Simulation summary

## Cs3Nb2Cl9 (P63/mmc)
hybrid DFT (HSE06) results
calculated minimum vertical gap between the valence and conduction bands: 1.32 eV

## NdSmBr3 (C2/m)
hybrid DFT (HSE06) results
remark: 4f levels left out
calculated minimum vertical gap between the valence and conduction bands: 1.13 eV

## ZrH2Po (R3m)
hybrid DFT (HSE06) results
calculated minimum vertical gap between the valence and conduction bands: 1.03 eV
bandgap calculated with spin–orbit coupling (SOC): 0.18 eV
calculated minimum vertical band gap in the presence of SOC: 0.58 eV

## Na8OI3Br3 (R-3m)
hybrid DFT (HSE06) results
calculated minimum vertical gap between the valence and conduction bands: 3.92 eV
bandgap calculated with spin–orbit coupling (SOC): 3.86 eV
calculated minimum vertical band gap in the presence of SOC: 3.86 eV

## Li3TlMg4F12 (Im-3)
hybrid DFT (HSE06) results
calculated minimum vertical gap between the valence and conduction bands: 6.95 eV
bandgap calculated with spin–orbit coupling (SOC): 6.44 eV
calculated minimum vertical band gap in the presence of SOC: 6.53 eV

## AgFeO3 (R-3)
hybrid DFT (HSE06) results
calculated minimum vertical gap between the valence and conduction bands: 0.51 eV

## K2Na4Co2O5 (P42/mnm)
hybrid DFT (HSE06) results
calculated minimum vertical gap between the valence and conduction bands: 3.21 eV

## Nd2CuO4 (Cmce)
r2SCAN+U results
remark: 4f levels left out
calculated minimum vertical gap between the valence and conduction bands: 1.86 eV

## PdS2O7 (P21/c)
hybrid DFT (HSE06) results
calculated minimum vertical gap between the valence and conduction bands: 3.60 eV

## Cs4Ti3S14 (C2/c)
hybrid DFT (HSE06) results
calculated minimum vertical gap between the valence and conduction bands: 2.28 eV
bandgap calculated with spin–orbit coupling (SOC): 2.28 eV

## Ba2PmUO6 (Fm-3m)
r2SCAN+U results
remark: 4f levels left out
calculated minimum vertical gap between the valence and conduction bands: 2.81 eV
bandgap calculated with spin–orbit coupling (SOC): 2.55 eV

## Bi3CmO6 (R3)
hybrid DFT (HSE06) results
calculated minimum vertical gap between the valence and conduction bands: 3.49 eV
bandgap calculated with spin–orbit coupling (SOC): 2.71 eV

## LaAu3F12 (R-3c)
hybrid DFT (HSE06) results
calculated minimum vertical gap between the valence and conduction bands: 4.52 eV
bandgap calculated with spin–orbit coupling (SOC): 4.39 eV
calculated minimum vertical band gap in the presence of SOC: 4.39 eV

## BiAuS2 (Pm)
hybrid DFT (HSE06) results
calculated minimum vertical gap between the valence and conduction bands: 1.53 eV
bandgap calculated with spin–orbit coupling (SOC): 0.86 eV
calculated minimum vertical band gap in the presence of SOC: 1.07 eV

## C11H17NO3 (P1)
hybrid DFT (HSE06) results
calculated minimum vertical gap between the valence and conduction bands: 5.77 eV
bandgap calculated with spin–orbit coupling (SOC): 5.77 eV

## GdYSe2F2 (P4mm)
hybrid DFT (HSE06) results
calculated minimum vertical gap between the valence and conduction bands: 1.83 eV

## GaSnBiTe (R3m)
hybrid DFT (HSE06) results
calculated minimum vertical gap between the valence and conduction bands: 0.37 eV
bandgap calculated with spin–orbit coupling (SOC): 0.00 eV

## CaCuPuSe3 (Cmcm)
hybrid DFT (HSE06) results
calculated minimum vertical gap between the valence and conduction bands: 1.79 eV

## SbS2 (C2/m)
GW (G0W0 from r2SCAN) results
calculated minimum vertical gap between the valence and conduction bands: 2.13 eV
Z(VBM): 0.76
Z_CBM: 0.78
bandgap calculated with spin–orbit coupling (SOC): 1.70 eV
calculated minimum vertical band gap in the presence of SOC: 2.07 eV

## K2SmTmTe4 (P2/m)
hybrid DFT (HSE06) results
remark: 4f levels left out
calculated minimum vertical gap between the valence and conduction bands: 1.88 eV
bandgap calculated with spin–orbit coupling (SOC): 1.57 eV
calculated minimum vertical band gap in the presence of SOC: 1.58 eV

## KSrYWO6 (F-43m)
hybrid DFT (HSE06) results
calculated minimum vertical gap between the valence and conduction bands: 4.01 eV
bandgap calculated with spin–orbit coupling (SOC): 3.90 eV
calculated minimum vertical band gap in the presence of SOC: 3.90 eV

## SrScOsO6 (P312)
hybrid DFT (HSE06) results
calculated minimum vertical gap between the valence and conduction bands: 1.39 eV

## Li4Ni3Ti3Sn2O16 (P1)
r2SCAN+U results
calculated minimum vertical gap between the valence and conduction bands: 0.63 eV
bandgap calculated with spin–orbit coupling (SOC): 0.51 eV

## ordered ZnSe0.5S0.5 (P3m1)
GW (G0W0 from r2SCAN) results
calculated minimum vertical gap between the valence and conduction bands: 3.05 eV
Z(VBM): 0.79
Z_CBM: 0.81
bandgap calculated with spin–orbit coupling (SOC): 2.94 eV
calculated minimum vertical band gap in the presence of SOC: 2.94 eV

## V3Si2O5(OH)4 (P31m)
r2SCAN+U+rVV10 results
calculated minimum vertical gap between the valence and conduction bands: 1.04 eV

## CHAgO2 (Pccn)
hybrid DFT (HSE06) results
calculated minimum vertical gap between the valence and conduction bands: 4.35 eV
bandgap calculated with spin–orbit coupling (SOC): 4.23 eV

## ZnBeS2 (Pna21)
GW (G0W0 from r2SCAN) results
calculated minimum vertical gap between the valence and conduction bands: 5.25 eV
Z(VBM): 0.79
Z_CBM: 0.82
bandgap calculated with spin–orbit coupling (SOC): 5.23 eV
calculated minimum vertical band gap in the presence of SOC: 5.23 eV

## tetragonal boropollucite CsSi2BO6
hybrid DFT (HSE06) results
calculated minimum vertical gap between the valence and conduction bands: 7.17 eV
bandgap calculated with spin–orbit coupling (SOC): 7.17 eV

## Rb3TlI4 (I4/mmm)
hybrid DFT (HSE06) results
calculated minimum vertical gap between the valence and conduction bands: 3.82 eV
bandgap calculated with spin–orbit coupling (SOC): 3.21 eV
calculated minimum vertical band gap in the presence of SOC: 3.21 eV

## Mn2ScInO6 (R3)
hybrid DFT (HSE06) results
calculated minimum vertical gap between the valence and conduction bands: 1.69 eV

## Na2Fe3F8 (C2/m)
hybrid DFT (HSE06) results
calculated minimum vertical gap between the valence and conduction bands: 3.48 eV

## Mg5TiO4(BO3)2 (Pmc21)
hybrid DFT (HSE06) results
calculated minimum vertical gap between the valence and conduction bands: 2.19 eV
bandgap calculated with spin–orbit coupling (SOC): 2.08 eV